DFT results

Formula	Case	Theory	Remark	Initial-state In 1s binding-energy shift (relative to its element's mean in the defect-free film) [eV]	Initial-state In 1s binding-energy shift (relative to the same atom without the defect) [eV]
amorphous phase of InGaZnO4 (270 K/ps quench)	In atom (bonded to 6 O; 3.09 Å from the defect) at interstitial H (charge -1; as H on metal; nearest metals Ga at 1.6 Å, Zn at 2.3 Å, Zn at 2.5 Å, In at 3.1 Å and Ga at 3.1 Å)	r2SCAN meta-GGA	not checked against measurements; a learned potential made the glass; usually not the lowest form at this charge; without the cell's charged background, about 0.2 eV higher per unit of positive charge; with the core hole its sign may differ	-0.42	-0.06